Simulation summary

When GeO2 (phase not stated) is measured, the formation enthalpy is -580 kJ/mol (298 K). With DFT-PBE, we obtain for β-quartz germanium oxide (space group P6₂22, #180) an energy of formation of -1.54 eV per atom.